Simulation summary

Formula  Symmetry  Case  Method  Strain energy per atom [meV atom⁻¹]  Mean in-plane stress σ∥ (positive = tensile) [GPa]
Ag₄PdSr  P-6m2, #187  -1% (10-10) biaxial strain  PET-OMAD-S (machine-learned potential)  1.881  -1.518
Al₂GaInN₄  P-42m, #111  +1.6% (110) biaxial strain  PET-OMat-S (machine-learned potential)  6.810  5.521